CaY2As2 (space group P4/mbm), (100) slab, 11.6 Å thin film / HISS (remark: doubtful: it includes the strain energy of another functional's geometry) / E_surf: 1.39 J/m²
YHfPt4Ga2 (space group P-6m2), (11-20) slab, 4.3 Å thin film / PBEsol / E_surf: 1.63 J/m²
LaNi9In2 (space group P4/mbm), (100) slab, 4.1 Å thin film / r2SCAN / E_surf: 1.79 J/m²
GdPdSb (space group P63mc), (10-10) slab, 15.8 Å thin film / MACE-MPA-0 (machine-learned potential) / E_surf: 1.13 J/m²
Hf4C2AsTe (space group P-6m2), (11-20) surface, 6.9 Å film / PBEsol / E_surf: 2.11 J/m²
TaW2Mo2 (space group R-3m), (0001) slab, 9.1 Å thin film / EAM (force field) / E_surf: 2.67 J/m²
IrPTe (space group Pbca), (001) slab, 18.3 Å thin film / HSE06 / E_surf: 0.80 J/m²
NiAs-type MgTe (space group P63/mmc), (11-20) surface, 12.5 Å film / LDA (remark: doubtful: it includes the strain energy of another functional's geometry) / E_surf: 0.65 J/m²
NpBr3 (space group P63/m), (0001) surface, 8.7 Å film / r2SCAN (remark: doubtful: it includes the strain energy of another functional's geometry) / E_surf: 0.04 J/m²
TiMo6 (space group Fmmm), (010) surface, 11.1 Å film / PET-OMat-S (machine-learned potential) / E_surf: 2.62 J/m²
LiMnF4 (space group P21/c), (110) slab, 8.5 Å thin film / r2SCAN / E_surf: 0.78 J/m²
LaIrNi2 (space group R3m), (11-20) slab, 4.2 Å thin film / PBEsol / E_surf: 1.83 J/m²
Pd, (111) slab, 4.5 Å thin film / LDA (remark: doubtful: it includes the strain energy of another functional's geometry) / E_surf: 1.91 J/m² [measured: Pd (fcc, Fm-3m): mean surface energy = 2.1 J/m²]
Zr3Ir2AuAl3 (space group P-62m), (10-10) slab, 12.6 Å thin film / r2SCAN / E_surf: 2.20 J/m²
RuNi4Ga5 (space group P4/mmm), (110) slab, 8.3 Å thin film / PBEsol / E_surf: 1.39 J/m²
SrReF6 (space group Fm-3m), (110) slab, 9.2 Å thin film / LDA (remark: doubtful: it includes the strain energy of another functional's geometry) / E_surf: 0.65 J/m²
V2AlN (space group P63/mmc), (11-20) surface, 5.7 Å film / r²SCAN+D3(BJ) / E_surf: 2.95 J/m²
ordered AlP0.25As0.75 (space group P3m1), (11-20) slab, 4.0 Å thin film / LDA (remark: doubtful: it includes the strain energy of another functional's geometry) / E_surf: 0.80 J/m²
Ca2WO5 (space group C2), (001) slab, 21.5 Å thin film / BEEF-vdW (remark: doubtful: it includes the strain energy of another functional's geometry) / E_surf: 0.68 J/m²
MgBeZn2Te4 (space group P3m1), (11-20) slab, 4.2 Å thin film / r²SCAN+SOC (remark: doubtful: it includes the strain energy of another functional's geometry) / E_surf: 0.23 J/m²
Mg3PtPd2 (space group P4/mmm), (101) surface, 11.5 Å film / SevenNet-l3i5 (machine-learned potential) / E_surf: 1.30 J/m²
RhCoCu2Al6 (space group P3m1), (11-20) surface, 4.1 Å film / PBEsol / E_surf: 1.65 J/m²
Heusler YAu2In (space group Fm-3m), (110) surface, 7.3 Å film / PBEsol / E_surf: 1.08 J/m²
LaNiGa (space group P63/mmc), (11-20) slab, 8.5 Å thin film / PET-OMat-S (machine-learned potential) / E_surf: 1.06 J/m²
Cd2Hg3STe4 (space group Cm), (010) slab, 4.5 Å thin film / PET-MAD-S 1.6 (machine-learned potential) / E_surf: 0.18 J/m²
NbP2 (space group C2/m), (010) surface, 9.7 Å film / PBEsol / E_surf: 2.06 J/m²
Ti3Te4 (space group C2/m), (110) slab, 7.1 Å thin film / MACE-MPA-0 (machine-learned potential) / E_surf: 0.57 J/m²
Zr3CuAl3Si2 (space group P-62m), (10-10) slab, 11.6 Å thin film / HSE06 (remark: doubtful: it includes the strain energy of another functional's geometry) / E_surf: 1.85 J/m²
IrPt (space group I41/amd), (001) slab, 3.9 Å thin film / PET-MAD-S 1.6 (machine-learned potential) / E_surf: 2.55 J/m²
Hf3GaN (space group Cmcm), (110) slab, 9.5 Å thin film / r2SCAN / E_surf: 2.35 J/m²
Cd3SSeTe (space group P63mc), (10-10) slab, 3.8 Å thin film / PBEsol / E_surf: 0.24 J/m²
WPt2Cu (space group P4/mmm), (110) slab, 3.9 Å thin film / PET-MAD-S 1.6 (machine-learned potential) / E_surf: 2.49 J/m²